[a mean-field microkinetic model on rev-vdW-DF2 (worse than guessing on published processes)] thermal ALD of TiSi on Si-terminated TiSi(210) (axes b < c < a) from Ti(N(CH3)2)3Cp, then SiH4, then H2, doses: 10 Pa for 2 s then 100 Pa for 10 s then 100 Pa for 10 s, with 5 s purges (remark: this model missed its lab check; the model has no sink for the precursor's carbon, so any that stays limits growth; no growth of TiSi, with solid Si3N4 favoured; that may be false, as this functional puts deposition too far uphill): net Si growth per cycle (400 °C) = 0.064 atoms/nm², net Ti growth per cycle (400 °C) = 0.032 atoms/nm²
[a mean-field microkinetic model on RPBE//rev-vdW-DF2 (worse than guessing on published processes)] thermal ALD of ZrSi2 on Si-terminated ZrSi2(021) (axes c < a < b) from ZrCp2Cl2, then SiH3Cl, doses: 10 Pa for 2 s then 100 Pa for 10 s, with 5 s purges (remark: this model missed its lab check; the model has no sink for the precursor's carbon, so any that stays limits growth; no growth of ZrSi2; that may be false, as this functional puts deposition too far uphill): net Si growth per cycle (100 °C) = 0.00 atoms/nm², net Zr growth per cycle (100 °C) = 0.00 atoms/nm², net Si growth per cycle (200 °C) = 0.00 atoms/nm², net Zr growth per cycle (200 °C) = 0.00 atoms/nm², net Si growth per cycle (300 °C) = 0.00 atoms/nm², net Zr growth per cycle (300 °C) = 0.00 atoms/nm²